Calculated properties

At the DFT-r2SCAN level, ScRhSn (P63/mmc) shows a reflectivity at 450 nm of 46 %, a reflectivity at 550 nm of 47 %, a reflectivity at 633 nm of 50 % and a reflectivity at 650 nm of 51 %.
According to DFT-r2SCAN, orthorhombic Au8In2Al (Immm, no. 71) has a color coordinate L* of 86, a CIE a* of 1, a yellowness (b*) of 2 and a C*_ab of 3.
At the r2SCAN shifted to the HSE06 gap level, triclinic HgZn2NpO6 (P-1, no. 2) shows a 589 nm index of refraction with vibration direction nearly normal to (001) of 1.99, an index of refraction at 589 nm along a principal axis tilted 50° from a of 2.10 and a refractive index at 589 nm in a direction 33° from the b axis of 2.22.
At the DFT-r2SCAN level, orthorhombic PbYCuS3 (Pnma, no. 62) shows an electric field gradient V_zz at Pb of -5.27 ×10²¹ V/m², an EFG asymmetry parameter η at the Pb site of 0.49, an electric field gradient V_zz at Y of -1.19 ×10²¹ V/m², an EFG asymmetry parameter η at the Y site of 0.46, an electric field gradient V_zz at Cu of -1.52 ×10²¹ V/m² and an EFG asymmetry parameter η at the Cu site of 0.27.